DFT results

- Mo2ZnCdO8 in P2: PBE0@PBE computed band gap 4.74 eV
- FeBi2ScO6 in R3: SCAN (remark: not the ground state) computed band gap 1.82 eV